First-principles data

We ran r2SCAN on Co4Ni8Cu in C2/m, monoclinic and found that its electrons per atom (filled shells, Co 3d) is 7.7, its band centre from the Fermi level (filled shells, Co 3d) is -3.12 eV, its electrons per atom (filled shells, Ni 3d) is 8.8, its band centre from the Fermi level (filled shells, Ni 3d) is -2.41 eV, its electrons per atom (filled shells, Cu 3d) is 9.7 and its band centre from the Fermi level (filled shells, Cu 3d) is -3.29 eV.
We ran r²SCAN+U on MnP4O12 in C2/c, monoclinic and found that its electrons per atom (filled shells, Mn 3d) is 4.7, its band centre from the valence band top (filled shells, Mn 3d) is -5.04 eV, its electrons per atom (filled shells, P 3p) is 1.1, its band centre from the valence band top (filled shells, P 3p) is -6.30 eV, its electrons per atom (filled shells, O 2p) is 4.9 and its band centre from the valence band top (filled shells, O 2p) is -3.81 eV.
We ran r2SCAN on triiron boride (Fe3B) in Cmcm, orthorhombic and found that its electrons per atom (filled shells, Fe 3d) is 6.7, its band centre from the Fermi level (filled shells, Fe 3d) is -2.87 eV, its electrons per atom (filled shells, B 2p) is 2.9 and its band centre from the Fermi level (filled shells, B 2p) is -4.50 eV.
We ran r²SCAN+U+rVV10 on Cu2HgI5 in P1, triclinic and found that its electrons per atom (filled shells, Cu 3d) is 9.8, its band centre from the Fermi level (filled shells, Cu 3d) is -2.76 eV, its electrons per atom (filled shells, Hg 5d) is 10, its band centre from the Fermi level (filled shells, Hg 5d) is -6.66 eV, its electrons per atom (filled shells, I 5p) is 5.4 and its band centre from the Fermi level (filled shells, I 5p) is -2.12 eV.
We ran r²SCAN+rVV10 on Ag2AsPSe4 in P1, triclinic and found that its electrons per atom (filled shells, Ag 4d) is 9.8, its band centre from the valence band top (filled shells, Ag 4d) is -3.52 eV, its electrons per atom (filled shells, As 4s) is 1.8, its band centre from the valence band top (filled shells, As 4s) is -10.54 eV, its electrons per atom (filled shells, As 4p) is 2.9 and its electrons per atom (filled shells, P 3p) is 3.0.
We ran r2SCAN on TiPdAg in I4mm, tetragonal and found that its electrons per atom (filled shells, Ti 3d) is 2.8, its band centre from the Fermi level (filled shells, Ti 3d) is -2.14 eV, its electrons per atom (filled shells, Pd 4d) is 9.3, its band centre from the Fermi level (filled shells, Pd 4d) is -3.56 eV, its electrons per atom (filled shells, Ag 4d) is 9.7 and its band centre from the Fermi level (filled shells, Ag 4d) is -5.47 eV.
When NaNi4P3 in P4/mmm, tetragonal is calculated with r2SCAN, the electrons per atom (filled shells, Ni 3d) is 8.9, the band centre from the Fermi level (filled shells, Ni 3d) is -2.49 eV, the electrons per atom (filled shells, P 3p) is 3.9 and the band centre from the Fermi level (filled shells, P 3p) is -5.10 eV.
We ran r²SCAN+rVV10 on PaICl in C2/m, monoclinic and found that its electrons per atom (filled shells, Pa 6d) is 2.8, its band centre from the valence band top (filled shells, Pa 6d) is -3.00 eV, its electrons per atom (filled shells, Pa 5f) is 1.7, its band centre from the valence band top (filled shells, Pa 5f) is -0.97 eV, its electrons per atom (filled shells, I 5p) is 4.9 and its band centre from the valence band top (filled shells, I 5p) is -3.82 eV.